Compound, Symmetry, Functional, Remark, E_form [eV per atom]
orthorhombic W5Sc, Cmmm, PET-OMAD-S (machine-learned potential), -, 0.1
CaMnCl6, C2, r²SCAN+rVV10, -, -1.8
HfFeGa5, P4/mmm, PBEsol, -, -0.4
trigonal PGaSO6, P312, LDA, doubtful: it includes the strain energy of another functional's geometry, -1.3